First-principles data

At the r2SCAN level, monoclinic BaAu4Al in C2/m, #12 shows a partial DOS of Ba 5d states at E_F per eV and Ba atom of 0.37, a partial DOS of Au 5d states at E_F per eV and Au atom of 0.055 and a partial DOS of Al 3p states at E_F per eV and Al atom of 0.42.
According to r2SCAN, hexagonal Na2O2 in P-62m, #189 has a mean Na Bader volume of 8.3 Å³ and a mean O Bader volume of 16.0 Å³.